Computed values

We ran AM05 on monoclinic Ba6Sr2Mg (No. 8) (remark: doubtful: it includes the strain energy of another functional's geometry) and found that its energy of mixing from Ba8Mg and Sr8Mg in the I4/mmm structure is -6.171 meV/atom.